[r²SCAN] Ba3Te4O11 (P-1, no. 2): hole effective mass at 21 degrees from the direction perpendicular to the bc plane = 5.9 m0, hole effective mass m_h* at 20° from the b* axis = 13 m0, hole mass m_h at 23 degrees from [10−1] = 19 m0
[r²SCAN] TbCuB5O10 (Ibam): hole eff. mass (b direction) = 4.2 m0, hole effective mass along [100] = 12 m0, hole mass parallel to the c-axis = 18 m0
[r2SCAN+rVV10] Tl2BaThSe4 (P2/m): hole effective mass at 2 degrees from the direction perpendicular to the ab plane = 0.28 m0, hole eff. mass (b direction) = 0.43 m0, hole effective mass at 2° from the a axis = 0.74 m0
[r²SCAN] CaGa2O4 (Ama2, no. 40): hole effective mass along [100] = 1.0 m0, hole eff. mass (b direction) = 1.3 m0, hole mass parallel to the c-axis = 4.8 m0
[r2SCAN+rVV10] LaMg3As3 (R-3, no. 148): in-plane (ab) hole effective mass = 1.1 m0, hole mass parallel to the c-axis = 0.21 m0
[r2SCAN+rVV10] C12H23PSe (P-1, no. 2): hole eff. mass (b direction) = 2.4 m0, hole effective mass at 3° from the a axis = 26 m0
[r2SCAN+U+rVV10] KCoMnCl6 (P1): hole mass m_h at 15 degrees from [110] = 2.5 m0, hole effective mass at 15 degrees from the direction perpendicular to the ab plane = 20 m0
[r2SCAN+U] GdFeO4 (I41/amd, no. 141): in-plane (ab) hole effective mass = 2.2 m0, hole mass parallel to the c-axis = 0.60 m0
[r2SCAN+rVV10] C4H5DyN2O7S (P21/c, no. 14): hole eff. mass (b direction) = 1.2 m0, hole mass parallel to the c-axis = 2.5 m0
[r2SCAN+rVV10] Cs2HgSeBr6 (I4/mmm): in-plane (ab) hole effective mass = 5.9 m0, hole mass parallel to the c-axis = 0.30 m0
[r²SCAN] NaLiGa2Si4O12 (C2, no. 5): hole eff. mass (b direction) = 2.6 m0, hole mass 2° off the c-axis = 3.0 m0, hole effective mass at 2 degrees from the direction perpendicular to the bc plane = 14 m0
[r²SCAN] Na2ZrSe3 (C2/m, no. 12): hole effective mass along [100] = 0.47 m0, hole eff. mass (b direction) = 0.65 m0, hole effective mass m_h* normal to the (001) plane = 4.1 m0
[r²SCAN] Cu2ZnSiTe3S (Cm, no. 8): hole effective mass at 14 degrees from the direction perpendicular to the bc plane = 0.18 m0, hole mass 14° off the c-axis = 0.82 m0, hole eff. mass (b direction) = 3.5 m0
[r²SCAN] KAgH2 (I-42d, no. 122): in-plane (ab) hole effective mass = 0.91 m0, hole mass parallel to the c-axis = 0.35 m0
[r2SCAN+rVV10] NdSmGeI2 (P3m1): in-plane (ab) hole effective mass = 0.72 m0, hole mass parallel to the c-axis = 7.6 m0
[r2SCAN+U] CsV2MoO8 (P-1, no. 2): effective mass of holes at 7° to the b-axis = 1.6 m0, hole effective mass at 7 degrees from the direction perpendicular to the bc plane = 12 m0
[r²SCAN] CsPbInF6 (Imma, no. 74): hole eff. mass (b direction) = 0.91 m0, hole effective mass along [100] = 29 m0
[r2SCAN+rVV10] C6H4Cl2CuN2 (P21/c, no. 14): hole effective mass along [100] = 1.1 m0
[r2SCAN+rVV10] Ba2Ag2S3 (C2/m): hole effective mass at 4 degrees from the direction perpendicular to the bc plane = 0.49 m0, hole eff. mass (b direction) = 0.94 m0, hole mass 4° off the c-axis = 2.7 m0
[r2SCAN+rVV10] PbAcO2Br (I4mm, no. 107): in-plane (ab) hole effective mass = 1.6 m0, hole mass parallel to the c-axis = 2.5 m0
[r2SCAN+rVV10] C14H11N3S2 (P-1, no. 2): hole mass m_h at 9 degrees from [1−10] = 3.2 m0, hole mass m_h at 3 degrees from [110] = 7.9 m0
[r²SCAN] inverse spinel MgIn2O4 (Imma, no. 74): hole mass parallel to the c-axis = 2.1 m0, hole eff. mass (b direction) = 4.3 m0, hole effective mass along [100] = 4.4 m0
[r²SCAN] Na2HfSeS2 (C2/m, no. 12): hole effective mass at 4 degrees from the direction perpendicular to the bc plane = 0.52 m0, hole eff. mass (b direction) = 0.91 m0, hole mass 4° off the c-axis = 1.9 m0
[r2SCAN+rVV10] Tl3AsSe3 (R3m, no. 160): in-plane (ab) hole effective mass = 1.2 m0, hole mass parallel to the c-axis = 0.32 m0